DFT results

Task: estimate the r2SCAN+rVV10 result for an unsupported 4-cation-layer ZrO2 (100) slab cleaved from the centrosymmetric orthorhombic Pbcn phase (orientation given in the axes of a 5.0 × 5.6 × 5.2 Å cell, both faces clean) (remark: this method missed its lab check; the Pbcn crystal isn't quite a minimum; the film left that phase as it relaxed, and what it became depends on the search).
Answer: percent change in the distance between cation planes 1 and 2 with respect to the bulk (counting inward from each surface and averaging the two) -12.6 % and percent change in the distance between cation planes 2 and 3 with respect to the bulk (counting inward from each surface and averaging the two) 10.1 %

Task: estimate the r2SCAN+rVV10 result for a freestanding (001)-oriented HfO2 thin film 6 cation layers thick, cut from the ferroelectric orthorhombic Pca2_1 phase (polar c axis, 1 O²⁻ moved from the negative face to the positive face per 1×2 surface supercell of 52 Å²) (remark: not checked against measurements).
Answer: expansion (+) or contraction (−) of the 1–2 cation layer spacing relative to bulk (numbering starts at the face the polarization points toward) 1.3 %, expansion (+) or contraction (−) of the 2–3 cation layer spacing relative to bulk (numbering starts at the face the polarization points toward) -1.5 %, expansion (+) or contraction (−) of the 3–4 cation layer spacing relative to bulk (numbering starts at the face the polarization points toward) -1.0 %, expansion (+) or contraction (−) of the 4–5 cation layer spacing relative to bulk (numbering starts at the face the polarization points toward) 0.3 % and expansion (+) or contraction (−) of the 5–6 cation layer spacing relative to bulk (numbering starts at the face the polarization points toward) 7.1 %

Q: What does r2SCAN+rVV10 give for an unsupported 6-cation-layer Hf0.5Zr0.5O2 (001) slab cleaved from the monoclinic P21/c phase (Hf/Zr alternating plane by plane, after adsorption of 1 HCl per side per 27 Å² cell) (remark: not checked against measurements; sensitive to the arrangement of H)?
A: The (d_1,2 − d_bulk)/d_bulk for cation planes numbered from the face with higher E_vac is -1.6 %, the (d_2,3 − d_bulk)/d_bulk for cation planes numbered from the face with higher E_vac is -0.4 %, the (d_3,4 − d_bulk)/d_bulk for cation planes numbered from the face with higher E_vac is -0.4 %, the (d_4,5 − d_bulk)/d_bulk for cation planes numbered from the face with higher E_vac is -0.3 % and the (d_5,6 − d_bulk)/d_bulk for cation planes numbered from the face with higher E_vac is -1.4 %.